{"formula": "hexagonal TaTiCN", "sg": "P-6m2, No. 187", "xc": "MS1", "density of states within about 0.2 eV of the Fermi level [states/eV per atom]": 0.521, "spin polarisation near the Fermi level [%]": 25.12, "largest spin moment on one atom [μB]": 0.668}
{"formula": "monoclinic BiInS3", "sg": "P2_1/m, No. 11", "case": "(010) biaxial strain, ε = +1.6%", "xc": "r2SCAN", "lowest optical phonon at the zone centre (negative if imaginary) [cm⁻¹]": 41.24, "mean electronic relative permittivity": 8.445, "long-wavelength refractive index (mean over directions)": 2.906}
{"formula": "tetragonal lithium aluminum disulfide", "sg": "P-4m2, No. 115", "xc": "GAM", "remark": "without LO-TO splitting", "top optical phonon [cm-1]": 474}
{"formula": "RbKO2", "sg": "C2/c", "case": "+0.75% uniaxial strain along [001]", "xc": "HSE06", "longest distance from K to its first shell of neighbours [Å]": 2.886, "mean transverse strain [%]": -0.237}